Computed values

hydroxyl-covered (0001) face of alpha-Al₂O₃ bearing 15.3 bridged OH groups per square nanometre, Al atom (in C2H6Al; bonded to 2 C, and to 2 O of the surface) of the adsorbed product of the step O-H* + AlMe3 → O-AlMe2* + CH4, adsorbed at a surface density of 0.73 × 10¹⁴ per cm² by HSE06 ΔSCF on r²SCAN+rVV10 geometries (remark: its lab check passed, but had no case like this; its calibration, in a metal, may not carry over; the product may have lower forms) → Al 2p3/2 XPS binding energy referred to the vacuum level of the surface before adsorption and calibrated to a single measured peak 76.78 eV